Calculated properties

Q: What does r²SCAN-D4//ωB97X-D3(BJ) give for the gas-phase dissociative electron attachment e⁻ + MgCl(OtBu) → MgCl⁻ + OtBu (remark: not checked against measurements)?
A: The thermochemical threshold energy at 0 K is 2.49 eV.